crystal	space group	system	functional	result
CaYPS	R3m	-	r2SCAN+rVV10	mass per unit volume 3.45 g/cm^3; atomisation energy per atom 5.39 eV per atom
O₄TeZn	Cmmm	temperature: 300	Boltzmann equation in PET-MAD, on a structure that the potential relaxed and DFT didn't	wave-like tunneling fraction of κL at 300 K from the Boltzmann transport equation with a machine learning potential 1.81 %; proportion of heat-carrying phonon scattering due to 4-phonon interactions at 300 K (Peierls-Boltzmann equation, machine-learning force field) 14.2 %; phonon mean-free-path at a normalised accumulated thermal conductivity of 0.5 at 300 K (Peierls–Boltzmann equation, ML interatomic potential) 58.7 nm; lattice thermal conductivity along the a axis at 300 K from the Boltzmann transport equation with a machine learning interatomic potential 16.54 W/(m·K); phononic thermal conductivity κph parallel to the crystallographic b axis at 300 K from the BTE with a machine learning potential (MLP) 5.26 W/(m·K); c-axis lattice thermal conductivity at 300 K from the Boltzmann transport equation with a machine-learned potential 26.46 W/(m·K)